Formula & Symmetry & Functional & Formation energy per atom [eV/atom] \\
\hline
CdSb2I2 & R-3m & r2SCAN+D4 & -0.39 \\